Crystal  Symmetry  System  Functional  DOS within ~0.4 eV of EF [states/eV per atom]
Rh₂PtAl  I-4m2  lead atom occupying an aluminum lattice site, 1 of 8 replaced  r2SCAN+rVV10  0.969